DFT results

* mercury sulfide (HgS) (P4₂/mnm): AM05 energy relative to the R3m structure 26.59 meV/atom
* 2H-niobium disulfide (P6₃/mmc): r2SCAN+D3(BJ) (remark: doubtful: a label or description may not fit the structure that was computed) energy relative to the R3m structure -2.41 meV/atom